Computed values

tetragonal Ba2HBr2F in P4/nmm, no. 129 (gap: HSE06, wavelength: 589, thickness: 500) was studied in r2SCAN with independent particles and HSE06's gap, at long wavelengths, where its independent-particle refractive index in the long-wavelength limit equals 1.83 and its zero-frequency birefringence at the independent-particle level equals 0.010.